Task: estimate the r2SCAN meta-GGA result for GaIr₃Sc₂ in P3̄m1.
Answer: formation energy per atom -1.0 eV per atom

Task: estimate the HSE06 hybrid DFT result for ordered Ga₀.₅Al₀.₅Cl₂ in P2₁/c.
Answer: calculated lowest direct bandgap 5.369 eV

Task: estimate the HSE06 hybrid DFT result for Ru₃Sb₂Ti₂ in R3m.
Answer: calculated energy gap 1.1 eV

Task: estimate the SevenNet-l3i5 (machine-learned potential) result for As₄Ni₃PdY₄ in Pmm2.
Answer: Debye temperature Θ_D from the average sound velocity 297.9 K